DFT results

PBEsol gives interstitial Au in zinc-blende InP (F-43m) (charge +1) a distance from Au to P (the 3 nearest P) of 2.50 Å, a distance from Au to In (the 3 nearest In) of 2.77 Å and a distance from Au to P (the 4th nearest P) of 3.39 Å.